First-principles data

According to SevenNet-l3i5 (machine-learned potential), AgCuGa2Se4 in I-4 (-2% biaxial strain in the (001) plane) has a total energy per atom referenced to zero strain of 3.425 meV atom⁻¹ and a mean in-plane normal stress in the tension-positive convention of -1.147 GPa.
At the PET-OMat-S (machine-learned potential) level, Li2W2O7 in P-1 (+1% biaxial strain in the (001) plane) shows a total energy per atom referenced to zero strain of 1.008 meV atom⁻¹ and a mean in-plane normal stress in the tension-positive convention of 1.178 GPa.
According to MACE-MPA-0+D3(BJ) (machine-learned potential), Cu2ZnO4 in I41/amd, tetragonal (-0.5% biaxial strain in the (100) plane) has a total energy per atom referenced to zero strain of 0.296 meV atom⁻¹ and a mean in-plane normal stress in the tension-positive convention of -0.841 GPa.
According to PBE+D3(BJ), ordered Mg0.5Zn0.5O in Pmma, orthorhombic (-1% biaxial strain in the (100) plane) has a total energy per atom referenced to zero strain of 1.891 meV atom⁻¹ and a mean in-plane normal stress in the tension-positive convention of -2.600 GPa.
According to revTPSS, a sheet of MoO3 (+2.4% biaxial strain in its plane) has a total energy per atom referenced to zero strain of 7.871 meV atom⁻¹ and an average in-plane stress σ2D (+ tensile, − compressive) of 2.992 N/m.
According to DFT (LDA), RhCo in P-6m2 (-2% biaxial strain in the (0001) plane) (remark: doubtful) has a total energy per atom referenced to zero strain of 18.04 meV atom⁻¹ and a mean in-plane normal stress in the tension-positive convention of -12.79 GPa.
At the DFT (LDA) level, 3R-gallium(II) selenide (+1.5% biaxial strain in the (0001) plane) shows a total energy per atom referenced to zero strain of 3.883 meV atom⁻¹ and a mean in-plane normal stress in the tension-positive convention of 1.708 GPa.
At the SevenNet-l3i5 (machine-learned potential) level, tungsten(VI) oxide in P4/nmm, tetragonal (-2% biaxial strain in the (110) plane) shows a total energy per atom referenced to zero strain of 19.89 meV atom⁻¹ and a mean in-plane normal stress in the tension-positive convention of -11.86 GPa.
At the PET-OMat-S (machine-learned potential) level, stannic oxide in I4/m, tetragonal (+0.8% uniaxial strain along [001]) shows a total energy per atom referenced to zero strain of 0.685 meV atom⁻¹ and a uniaxial tensile stress (negative in compression) of 1.739 GPa.
At the PET-OMat-S (machine-learned potential) level, CeNi4Cd in F-43m, cubic (-1.5% uniaxial strain along [001]) shows a total energy per atom referenced to zero strain of 1.101 meV atom⁻¹ and a uniaxial tensile stress (negative in compression) of -1.596 GPa.
At the MACE-MPA-0 (machine-learned potential) level, Ba2NbSnO6 in P4/mmm, tetragonal (+1.5% biaxial strain in the (001) plane, other dimensions held) shows a total energy per atom referenced to zero strain of 5.417 meV atom⁻¹ and a mean in-plane normal stress in the tension-positive convention of 3.753 GPa.
According to PET-OMAD-S (machine-learned potential), Sn3GeSi2N8 in Imm2, orthorhombic (-0.8% biaxial strain in the (010) plane) has a total energy per atom referenced to zero strain of 2.305 meV atom⁻¹ and a mean in-plane normal stress in the tension-positive convention of -4.199 GPa.
According to PET-OMat-S (machine-learned potential), silver aluminium telluride in P-3m1, trigonal (+3% biaxial strain in the (0001) plane, other dimensions held) has a total energy per atom referenced to zero strain of 15.71 meV atom⁻¹ and a mean in-plane normal stress in the tension-positive convention of 3.085 GPa.
At the PET-OMat-S (machine-learned potential) level, Mo3Ru6Ni in P3m1, trigonal (+1.5% uniaxial strain along [1-100], other dimensions held) shows a total energy per atom referenced to zero strain of 3.632 meV atom⁻¹ and a uniaxial tensile stress (negative in compression) of 5.537 GPa.
At the DFT-PBE level, Al2NP in P3m1, trigonal (-4.5% biaxial strain in the (0001) plane) shows a total energy per atom referenced to zero strain of 45.81 meV atom⁻¹ and a mean in-plane normal stress in the tension-positive convention of -11.59 GPa.
At the GFN1-xTB (tight binding) level, Al2PAs in R3m (+2.4% biaxial strain in the (0001) plane, other dimensions held) shows a total energy per atom referenced to zero strain of 12.01 meV atom⁻¹ and a mean in-plane normal stress in the tension-positive convention of 3.502 GPa.
According to PET-OMAD-S (machine-learned potential), Ba2TiSnO6 in Fm-3m, cubic (+1.5% biaxial strain in the (110) plane) has a total energy per atom referenced to zero strain of 5.910 meV atom⁻¹ and a mean in-plane normal stress in the tension-positive convention of 4.614 GPa.
At the SevenNet-l3i5 (machine-learned potential) level, Ti7NiSi8 in Pm, monoclinic (+2.4% biaxial strain in the (001) plane) shows a total energy per atom referenced to zero strain of 12.24 meV atom⁻¹ and a mean in-plane normal stress in the tension-positive convention of 5.313 GPa.
At the PET-OMat-S (machine-learned potential) level, Hf2ZrTi2N5 in I4/mmm, tetragonal (+1.5% biaxial strain in the (001) plane) shows a total energy per atom referenced to zero strain of 8.311 meV atom⁻¹ and a mean in-plane normal stress in the tension-positive convention of 7.731 GPa.
At the DFT-PBEsol level, Sc3InGa2N6 in P3m1 (-2.4% biaxial strain in the (0001) plane) (remark: doubtful: two programs disagree under PBEsol) shows a total energy per atom referenced to zero strain of 19.93 meV atom⁻¹.
At the SevenNet-l3i5+D3(BJ) (machine-learned potential) level, In3GaTe2Se2 in P3m1, trigonal (+0.8% uniaxial strain along [11-20]) shows a total energy per atom referenced to zero strain of 0.198 meV atom⁻¹ and a uniaxial tensile stress (negative in compression) of 0.253 GPa.
According to DFT-r2SCAN, wurtzite InSb in P63mc (+2% biaxial strain in the (0001) plane, other dimensions held) (remark: doubtful) has a total energy per atom referenced to zero strain of 8.674 meV atom⁻¹.
At the PET-OMat-S (machine-learned potential) level, Sr3Ru2O7 in I4/mmm (-2.25% biaxial strain in the (100) plane) shows a total energy per atom referenced to zero strain of 11.19 meV atom⁻¹ and a mean in-plane normal stress in the tension-positive convention of -6.181 GPa.
According to SevenNet-0 (machine-learned potential), Sn2ZrTiO6 in Amm2, orthorhombic (+1.5% biaxial strain in the (001) plane, other dimensions held) has a total energy per atom referenced to zero strain of 4.745 meV atom⁻¹ and a mean in-plane normal stress in the tension-positive convention of 3.425 GPa.